Simulation summary

compound & space group & case & method & remark & result \\
\hline
gaseous Al(tBu)3⁺ & - & doublet, cation of: tris(tert-butyl)aluminium & ωB97X-D3(BJ) & - & Al Hirshfeld charge 0.59 e; least positive Hirshfeld charge on one tert-butyl ligand 0.00 e; most positive Hirshfeld charge on one tert-butyl ligand 0.40 e; Hirshfeld spin on Al 0.11; lowest Hirshfeld spin population on one tert-butyl ligand 0.03; highest Hirshfeld spin population on one tert-butyl ligand 0.76 \\
reaction Al(N(CH3)2)3* → Al(N(CH3)2)2* + N(CH3)2* on Al-terminated θ-CuAl2(001) & - & - & RPBE//rev-vdW-DF2 & - & activation energy (E$_a$) relative to the adsorbed reactant state 0.59 eV; transition-state energy referenced to the vapour-phase reactant -0.48 eV \\
bare W(110) surface & - & Mo(CO)6 adsorbed on a full inhibitor layer of 1,2,4-triazole (bound by triazole → C2H3N3*; 2.7 per nm²), 10 Pa gas pressure, 1.48 nm² cell & transition-state theory on r²SCAN+rVV10 & not checked against measurements; with estimated vibrations & lg θ$_{eq}$ for molecular adsorption at 250 °C, with no reactions considered -7.5 \\
the aqueous reaction HF + SiHF(OH)2 → SiF2(OH)2 + H2 & - & undissociated molecules at 1 mol/L in pure water, no explicit solvent & LC-ωPBE-D3(BJ)/SMD//B3LYP-D4 & checked against only a few measurements; the continuum hydrates HF too weakly & Gibbs free energy of reaction at 25 °C -110.0 kJ/mol \\
gas-phase ion-pair formation e⁻ + InMe2(NH2) → InMe(NH2)⁺ + CH3⁻ + e⁻ & - & - & CCSD(T)//ωB97X-D3(BJ) & not checked against measurements & thermochemical onset at 0 K 8.95 eV \\
monoclinic HfO$_2$ & #14 & silicon–nitrogen complex (Si$_{\mathrm{Hf}}$–N$_{\mathrm{O}}$), charge 0, spin 1/2, on the O site with 4 Hf at a mean 2.20 Å, about C1 symmetry, nucleus: O with 1 Si at 1.65 Å and 2 Hf at 2.07 to 2.16 Å, 2.65 Å from the atom with the most spin & HSE06 & this charge is never the stable one & site-projected net spin of p character (PAW sphere) 0.014 electrons \\
amorphous InGaZnO$_4$ film surface with an areal OH density of 6.9/nm² & - & reaction [C6H6N]* + MoO2Cl2 → Cl* + [C6H6N]MoO2Cl at a full inhibitor layer of aniline (bound by aniline + OH* → C6H6N* + H2O; 4.3 per nm²), less one molecule per cell,, simulation cell cross-section 1.16 nm² & rev-vdW-DF2//r²SCAN+rVV10 & not checked against measurements; in the adsorbed product the ligand only bridges to the surface; one patch of a glass that a learned potential made; the slab has a lower form & ΔE$_r$ for forming the adsorbed products from the non-interacting reactants -0.22 eV \\
4-layer stack of BN in Ab Bc Ca Ac stacking & - & registry given bottom first, anions in caps & LDA & not checked against measurements & V_2 − V_1 (mean electrostatic potential at each layer's atoms, layers numbered from the bottom) 163.4 mV; V_3 − V_2 (mean electrostatic potential at each layer's atoms, layers numbered from the bottom) 145.3 mV; V_4 − V_3 (mean electrostatic potential at each layer's atoms, layers numbered from the bottom) -12.7 mV \\
gas-phase reaction CuH → Cu + H & - & - & a collision-limit estimate on PBE0-D3(BJ) & not checked against measurements & maximum possible log10 k∞ at 200 °C, k∞ in s⁻¹ -12.9; maximum possible log10 k∞ at 300 °C, k∞ in s⁻¹ -8.0; maximum possible log10 k∞ at 400 °C, k∞ in s⁻¹ -4.5 \\
*SiH$_4$ + *Cl → *SiH$_3$ + *HCl on Cu(111) & - & - & optB88-vdW//rev-vdW-DF2 & the same calculation in rev-vdW-DF2 missed its lab check & E$_a$ relative to separately adsorbed reactants 0.92 eV \\
acid hydrolysis of the Si–C bond in the low-k organosilicate cluster model Si(CH$_3$)$_3$-CH$_3$ by aqueous H$_3$O⁺ & - & 3 additional explicit water molecules, 1 M etchant, dissociative pathway & ωB97M-V/SMD//B3LYP-D4 & this method missed its lab check; probably too high, as the hydronium must stay beside the bond & ΔE$_{elec}$ of the reactant complex vs. separated reactants -24.7 kJ/mol; electronic energy of the first transition state relative to the separated reactants (Si-C breaks and H transfer) 106.5 kJ/mol; electronic energy of the intermediate relative to the separated reactants (with the bond broken and nothing in its place) 79.3 kJ/mol; electronic energy of the second transition state relative to the separated reactants (Si-O forms and H transfer) 84.8 kJ/mol; electronic energy of the exit-channel complex relative to the separated-reactant asymptote -106.1 kJ/mol \\
an isolated pair of neutral Fe and Tl atoms & - & lowest electronic state found, head-on collision, by centre-of-mass energy & scalar-relativistic Hartree-Fock & not checked against measurements; lacks spin-orbit coupling, which matters here & distance of closest approach r$_0$ at E = 1 eV 2.370 angstrom; distance of closest approach r$_0$ at E = 3 eV 2.091 angstrom; distance of closest approach r$_0$ at E = 10 eV 1.757 angstrom; distance of closest approach r$_0$ at E = 30 eV 1.467 angstrom; distance of closest approach r$_0$ at E = 100 eV 1.156 angstrom \\
clean TiN(100) & - & reaction [C4H9S]* + Ru(tmm)(CO)3 → [C4H9S]Ru(tmm)(CO)2* + CO (Ru(tmm)(CO)3 = tricarbonyl(trimethylenemethane)ruthenium) at a full inhibitor layer of butanethiol (bound by BuSH → C4H9S* + ½ H2; 5.6 per nm²), 10 Pa gas pressure, 1.78 nm² cell & transition-state theory on optB88-vdW//r²SCAN+rVV10 & not checked against measurements; from a constrained structure, not a true saddle; its electronic state is in doubt; the reference layer relaxed to a lower form; with estimated vibrations & k$_B$ T² d ln k/dT for the reaction from the adsorbed state at 250 °C 5.03 eV; log10 of the rate constant from the adsorbed state in s⁻¹ at 250 °C -37.2 \\
gaseous MoMe3⁺ & - & triplet, cation of: trimethylmolybdenum & r²SCAN-D4//ωB97X-D3(BJ) & the singlet is spin-contaminated, so the true gap is probably about twice this & electronic energy of the singlet state with respect to the triplet state 0.23 eV \\
orthorhombic GeSe & - & lithium substitutional on germanium & DD-RSH-CAM & this method missed its lab check & highest stable charge state 0.00 e; q$_{min}$ (lowest stable charge state) -1 e \\
hexagonal GaN (P63mc) with Zn substituting for 6.25% of the Ga atoms (2.7×10²¹ cm⁻³) & - & periodic dopants in charge state q = 0, undoped lattice parameters from r2SCAN, w/o SOC & TASK on r²SCAN geometries & not checked against measurements; one dopant per cell can't show mixed charge states & ratio of free-hole concentration to dopant concentration 1 \\